First-principles data

At the r2SCAN with HSE06 band edges level, a ruthenium atom occupying a tantalum lattice site in ferroelectric LiTaO3 shows a zero-phonon line for hole capture in charge state -1 of 3.10 eV, a relaxation energy for hole capture in charge state -1 of 0.81 eV, a ⟨ħω⟩ (h⁺ capture, initial q = -1) of 88 meV, a Huang–Rhys factor (lower bound) for hole capture in the -1 charge state of 9.1, a classical activation energy for non-radiative capture of a hole by the defect with charge -1 of 1.63 eV and a PL band width W(300 K) for hole capture by the -1 state of 0.65 eV.
At the ωB97M-V//ωB97X-D3(BJ) level, the gas-phase dissociative electron attachment e⁻ + ZrCl2(NMe2)2 → ZrCl2(NMe2)⁻ + NMe2 (remark: not checked against measurements) shows a thermochemical threshold at 0 K of 2.95 eV.
According to r2SCAN+rVV10, w-AlN:Gd with Gd at 8.33% of cation sites ((0001) film, -2% biaxial strain, one Al44Gd4N48 SQS) (remark: this method missed its lab check) has an ion-clamped dielectric constant perpendicular to c of 4.50 and an optical dielectric constant along the c-axis of 4.70.
At the transition-state theory on optB88-vdW//r2SCAN+rVV10 level, the reaction [C2H3O2]* + Hf(NEtMe)4 → NEtMe* + [C2H3O2]Hf(NEtMe)3* (Hf(NEtMe)4 = tetrakis(ethylmethylamido)hafnium) at a full inhibitor layer of acetic acid (bound by AcOH + OH* → C2H3O2* + H2O; 6.7 per nm²), less one molecule per cell, on amorphous HfO2 with 6.7 OH per nm² (1.19 nm² cell, gas at 10 Pa) (remark: not checked against measurements; an unconfirmed saddle; crowded by its periodic images; one patch of a glass that a learned potential made; with estimated vibrations) shows a log10 of the rate constant from the adsorbed state in s⁻¹ at 250 °C of -5.2.